Calculated properties

1. c-Si, complex formed by Ga at a substitutional site and In at a substitutional site, charge -1, spin 1/2, about C3v symmetry, nucleus: In with 3 Si at 2.52 Å and 1 Ga at 2.68 Å, part of the defect, 2.68 Å from the atom with the most spin: DD-PBE0 on HSE06 geometries Voronoi atomic spin population ρ 0.213 electrons